Computed values

The (010) surface of HoGa (Cmcm) was studied in r²SCAN+rVV10, where its work function equals 3.07 eV. Within hybrid DFT (HSE06), BaSb2O(BO3)2 (Cmcm) is found to have a calculated least direct gap of 4.71 eV. dolomite-type CaSn(BO3)2 was studied in Boltzmann equation in the hybrid HSE06, where its share of the lattice thermal conductivity that is tunnelling between modes at 300 K by the Boltzmann equation in HSE06 equals 2.25 %, its ratio of the best direction's lattice thermal conductivity to the worst's at 300 K by the Boltzmann equation in HSE06 equals 1.75, its lattice thermal conductivity in HSE06 at 300 K in the worst direction equals 7.21 W/(m K), its mean width of the phonons, as a share of their frequency, at 300 K by the Boltzmann equation in HSE06 equals 1.24 % and its mean lattice thermal conductivity at 300 K by the Boltzmann equation in HSE06 equals 10.82 W/(m K). the CaCuIn2(041) surface (Cmcm) was studied in DFT (r2SCAN), where its surface energy equals 0.81 J/m2. As2TeS2 (R-3m) was studied in HSE06, on the structure from r²SCAN+rVV10, of the electrons alone, at long wavelengths, where its birefringence in HSE06 equals 2.276 and its refractive index in HSE06 equals 5.047. Within r²SCANh, Sr6Y2Al4O15 (C2) is found to have a volume of 14.3 Å³/atom. As measured, Cu2ZnGeSe4 (tetragonal) has a band gap of 1.63 eV. stannite Cu2ZnGeSe4 (I-42m) was studied in hybrid DFT (HSE06), where its calculated band gap equals 0.88 eV. Within DFT (r2SCAN), 1T-HfTe2 (P-3m1) is found to have a net magnetic moment of 0.00 μB/atom. D022 NbAl3 was studied in r²SCAN+rVV10, where its bulk modulus equals 138 GPa. K4ZnW3O12 (P212121) was studied in hybrid DFT (HSE06), where its formation energy equals -2.12 eV/atom. Within r²SCANh, scheelite-type EuMoO4 is found to have a volume of 14.1 Å³/atom. In the lab, Ni2MnGa (Fm-3m) shows a density of 8.1 g/cm³ (cubic austenite, single crystal, composition close to stoichiometric). Within DFT (r2SCAN), cubic Heusler Ni2MnGa is found to have a density of 8.37 g/cm³, an energy above competing phases of 11 meV/atom, a cohesive energy of 4.22 eV/atom and a states at Fermi level of 0.81 per eV per atom. Within r²SCAN's bands fitted to HSE06's (with spin-orbit coupling), Ge2SiSe6 (C2/c) is found to have a band gap of the bands used, in HSE06 with spin-orbit coupling of 1.99 eV. Within DFT (r2SCAN), BaCaPb (Pnma) is found to have a shear modulus of 19 GPa and a Young's modulus of 46 GPa. Within Boltzmann equation in r²SCAN, with Zn's mass set to 24.3, Zn3MoN4 (Pmn21) (temperature: 300, grain: 20, mass of: Zn, mass: 24.3) is found to have a mean lattice thermal conductivity at 300 K by the Boltzmann equation in r2SCAN, with one element's mass changed of 45.12 W/(m K), a lattice thermal conductivity in its best direction at 300 K by the Boltzmann equation in r2SCAN, with one element's mass changed of 47.99 W/(m K), a lattice thermal conductivity in its worst direction at 300 K by the Boltzmann equation in r2SCAN, with one element's mass changed of 40.78 W/(m K), a ratio of the best direction's lattice thermal conductivity to the worst's at 300 K by the Boltzmann equation in r2SCAN, with one element's mass changed of 1.18, a mean lattice thermal conductivity with one isotope of each element at 300 K by the Boltzmann equation in r2SCAN, with one element's mass changed of 48.15 W/(m K) and a mean width of the phonons, as a share of their frequency, at 300 K by the Boltzmann equation in r2SCAN, with one element's mass changed of 1.00 %. Within DFT (r2SCAN), Cr3SiB4 (Pmmm) is found to have a mean ε2 of the transitions between bands from 800 to 2500 nm of 35.2, a mean absorption of a small sphere in water from 700 to 1350 nm of 4.4 μm² per μm³ and a mean absorption of a small sphere in water from 400 to 700 nm of 12.7 μm² per μm³. Bi2FeGaO6 (R3) (temperature: 300) was studied in Boltzmann equation in PET-OMat, on a structure that the potential relaxed and DFT didn't (remark: without scattering by spins), where its lattice thermal conductivity along b at 300 K by the Boltzmann equation in a learned potential equals 3.49 W/(m K) and its lattice thermal conductivity along c at 300 K by the Boltzmann equation in a learned potential equals 3.48 W/(m K). Na7Cd2 (P-3m1) was studied in r²SCAN+rVV10, where its bulk modulus equals 13 GPa. Within Meep, on r²SCAN with the gap of HSE06, Ba2Pb3O8 (C2/m) is found to have a wire-grid extinction ratio at 193 nm of 15.7 dB and a wire-grid transmittance at 193 nm of 43 %. Within DFT (r2SCAN), NbZn2Ga (P4/mmm) is found to have a net magnetic moment of 0.00 μB/atom. Within DFT (r2SCAN), CrCoGe (P63/mmc) is found to have a bulk modulus of 164 GPa. Within hybrid DFT (HSE06), Na2ZnRhO4 (P2/m) is found to have a calculated least direct gap of 0.98 eV. SiTeS (P21/c) was studied in hybrid DFT (HSE06), where its calculated band gap equals 2.70 eV. Within HSE06+D3, RhSbS (P213) is found to have a net magnetic moment of 0.00 μB/atom. the Hf3Se2(001) surface (I4/mmm) was studied in r²SCAN+D4, where its surface energy equals 0.18 J/m2. chalcopyrite-type ZnSiP2 was studied in r²SCAN+rVV10, where its volume equals 18.8 Å³/atom. NdOCl (P4/nmm) was studied in hybrid DFT (HSE06), where its density equals 5.82 g/cm³ and its energy above competing phases equals -166 meV/atom. K2Cu3Ge5O14 (P-1) (temperature: 300) was studied in Boltzmann equation in PET-OMat, on a structure that the potential relaxed and DFT didn't (remark: without scattering by spins), where its lattice thermal conductivity along b at 300 K by the Boltzmann equation in a learned potential equals 1.37 W/(m K) and its lattice thermal conductivity along c at 300 K by the Boltzmann equation in a learned potential equals 1.37 W/(m K). α-Mn3O4 was studied in Boltzmann equation in r²SCAN+U, where its share of the lattice thermal conductivity that is tunnelling between modes at 300 K by the Boltzmann equation in r2SCAN+U equals 3.84 % and its mean width of the phonons, as a share of their frequency, at 300 K by the Boltzmann equation in r2SCAN+U equals 1.52 %. Within DFT (r2SCAN), DyPdZn (P-62m) is found to have a plasma energy in r2SCAN of 3.87 eV, a resistivity at 300 K of a square wire 8 nm wide in r2SCAN of 43.1 μΩ cm, a phonon-limited resistivity at 77 K by Ziman's formula in r2SCAN of 11.36 μΩ cm, a Drude lifetime of the electrons at 300 K in r2SCAN of 6.1 fs, a rise of the phonon-limited resistivity with temperature at 300 K in r2SCAN of 0.344 % per K and a ratio of the highest to the lowest resistivity by direction in r2SCAN of 1.86. Within DFT (r2SCAN), the (21-31) surface of SrSn3Se4 (R3m) is found to have a surface energy of 0.24 J/m2. K2BaMg2Pb5 (Immm) was studied in DFT (r2SCAN), where its density equals 6.20 g/cm³, its energy above competing phases equals 117 meV/atom, its cohesive energy equals 2.42 eV/atom and its states at Fermi level equals 0.30 per eV per atom.